BaSn$_{2}$Te$_{3}$ [P$\bar{3}$m1, No. 164]
functional: MS-B86bl
mean electron mass: 0.19 m_e

NiSiS$_{3}$ [C2/m, No. 12]
functional: EV93
mean electron mass: 0.84 m_e

RbLiHgTe [F-43m]
functional: DFT-PBEsol
mean electron mass: 0.34 m_e

FrInS2 [C2/c]
functional: DFT-r2SCAN
mean electron mass: 0.31 m_e

NaCdPTe$_{4}$ [I$\bar{4}$, No. 82]
functional: DFT-PBEsol
mean electron mass: 1.78 m_e

W$_{2}$Se$_{3}$Te [P$\bar{6}$m2, No. 187]
functional: PBEsol+SOC
remark: doubtful
mean electron mass: 0.60 m_e

Li$_{2}$MgHgF$_{6}$ [R3, No. 146]
functional: rev-vdW-DF2
mean electron mass: 0.61 m_e

Ba2As2O7 [Imma]
functional: DFT-r2SCAN
mean electron mass: 0.33 m_e

SrPb$_{4}$S$_{5}$ [Immm, No. 71]
functional: GAM
remark: doubtful
mean electron mass: 0.43 m_e

CuBiSe$_{2}$ [R3m, No. 160]
functional: DFT-HSE06
mean electron mass: 0.12 m_e

BaPdO$_{3}$ [P6$_{3}$mc, No. 186]
functional: PBEsol+U
mean electron mass: 1.50 m_e

Ba$_{2}$HFCl$_{2}$ [P$\bar{4}$m2, No. 115]
functional: DFT-PBEsol
mean electron mass: 0.56 m_e